1. rhombohedral CuBO3 (R-3c, No. 167): r2SCAN+U energy of formation -1.54 eV per atom
2. Ba3HfO5 (Aem2): r²SCAN density 6.89 g/cm³, energy above competing phases 10 meV/atom, cohesive energy 6.23 eV/atom